DFT results

r²SCAN run on NbS (P-6m2), at 300 K finished: cutoff frequency for 50% of the phonon heat transport = 108 cm-1, cutoff frequency for 90% of the phonon heat transport = 178 cm-1
r²SCAN run on AlN (R3m), at 300 K finished: cutoff frequency for 50% of the phonon heat transport = 203 cm-1, cutoff frequency for 90% of the phonon heat transport = 392 cm-1
r2SCAN+rVV10 run on K6CoS4 (P63mc), at 300 K finished: cutoff frequency for 50% of the phonon heat transport = 36 cm-1, cutoff frequency for 90% of the phonon heat transport = 88 cm-1
r2SCAN+rVV10 run on Au2O(SeO3)2 (Pba2), at 300 K finished: cutoff frequency for 50% of the phonon heat transport = 35 cm-1, cutoff frequency for 90% of the phonon heat transport = 134 cm-1
r2SCAN+rVV10 run on ZnSiP (Cm), at 600 K finished: cutoff frequency for 50% of the phonon heat transport = 122 cm-1, cutoff frequency for 90% of the phonon heat transport = 217 cm-1
r²SCAN run on moganite (SiO₂), at 600 K finished: cutoff frequency for 50% of the phonon heat transport = 125 cm-1, cutoff frequency for 90% of the phonon heat transport = 583 cm-1
r²SCAN run on Ba₂MgReN₄ (P2₁/m), at 600 K finished: cutoff frequency for 50% of the phonon heat transport = 44 cm-1, cutoff frequency for 90% of the phonon heat transport = 122 cm-1
r²SCAN run on KIn(CO₃)₂ (R-3), at 300 K finished: cutoff frequency for 50% of the phonon heat transport = 55 cm-1, cutoff frequency for 90% of the phonon heat transport = 131 cm-1